First-principles data

Q: What does HSE06 hybrid DFT give for BaSrZrPdO6 [F-43m] (remark: doubtful: the cell and its end members may not have kept one structure)?
A: The formation energy referenced to the Fm-3m phases of Ba2ZrPdO6 and Sr2ZrPdO6 is 4.585 meV per atom.